crystal  space group  system  theory  remark  valence band maximum below the vacuum level [eV]
InGaSTe  Pmn21  (100) surface, 6.1 Å film  HSE06@PBE  -  5.51
Hf2ZrSe4S2  -  two-dimensional (2D) nanosheet  GGA-PBEsol  -  5.73
trigonal Al3NPAs  No. 156  (11-20) slab, t_film = 5.5 Å  r2SCAN meta-GGA  -  5.44
tetragonal Si5C  No. 119  (100) slab, film thickness: 5.4 Å, termination: H  r²SCAN+rVV10  -  4.25
Sn2Ge2S5Se3  -  sheet  revPBE  doubtful  5.80
monoclinic ordered Ga0.25Al0.75As  No. 8  (010) slab, t_film = 8.0 Å  r2SCAN meta-GGA  -  5.72
monoclinic ordered MoS1.5Se0.5  No. 6  two-dimensional (2D) nanosheet, 2 ML  HSE06@PBE  doubtful  5.51
alpha-NaFeO2-type KBiS2  -  (11-20) slab, t_film = 10.4 Å  HSE06 hybrid DFT  -  4.76